Computed values

When K7SrGd2B15O30 (R32) is calculated with r2SCAN + SOC, the μ₀M_spin is 0.21 T. When Ni7Al (Fm-3m) is calculated with r2SCAN + SOC, the μ₀M_spin is 0.55 T. When Sc12MgFe6 (Im-3) is calculated with r2SCAN + SOC, the μ₀M_spin is 0.22 T. When the Ni-Zn compound Ni3Zn (Pm-3m, #221) is calculated with r2SCAN + SOC, the μ₀M_spin is 0.39 T. We ran r2SCAN + SOC on full-Heusler AlMnCo2 and found that its μ₀M_spin is 1.06 T. In the lab, it shows a saturation magnetisation of 0.988 T (bulk). We ran r2SCAN + SOC on Heusler SnMnRh2 and found that its μ₀M_spin is 0.95 T. In the lab, it shows a saturation moment per atom of 0.775 μB (Heusler, 5 K). When the V-Mn-Fe compound V2MnFe (Fm-3m, #225) is calculated with r2SCAN + SOC, the μ₀M_spin is 0.22 T. When manganese cobalt arsenide (MnCo2As) (Fm-3m, #225) is calculated with r2SCAN + SOC, the μ₀M_spin is 1.48 T. We ran r2SCAN + SOC on Eu(NH3)2Br2 (C2/m) and found that its μ₀M_spin is 0.45 T. We ran r2SCAN + SOC on MgCr2S4 (Fd-3m) and found that its μ₀M_spin is 0.53 T. We ran r2SCAN + SOC on tantalum iron boride (Ta2Fe21B6) (Fm-3m, #225) and found that its μ₀M_spin is 1.78 T. We ran r2SCAN + SOC on Heusler Co2FeGe (Fm-3m) and found that its μ₀M_spin is 1.51 T. In experiments on it, the saturation moment per atom is 1.48 μB (Heusler). We ran r2SCAN + SOC on the Mn-Co-Ir-Sn compound MnCoIrSn (F-43m, #216) and found that its μ₀M_spin is 1.02 T. When the Mn-Ni-Al compound MnNi2Al5 (I4/mmm, #139) is calculated with r2SCAN + SOC, the μ₀M_spin is 0.29 T. When the Ti-Cu-Sn compound TiCu4Sn (F-43m, #216) is calculated with r2SCAN + SOC, the μ₀M_spin is 0.26 T. We ran r2SCAN + SOC on the Zr-Co-Ni compound ZrCo4Ni (F-43m, #216) and found that its μ₀M_spin is 1.01 T.